First-principles data

At the r2SCAN level, ZrPdGe (Pnma, orthorhombic) shows a density of 8.73 g/cm³, an energy above competing phases of -150 meV/atom, a cohesive energy of 5.51 eV/atom and a states at Fermi level of 0.06 per eV per atom. At the r2SCAN+D4 level, Ag3CuTa8F48 (P-1) shows a volume of 14.3 Å³/atom.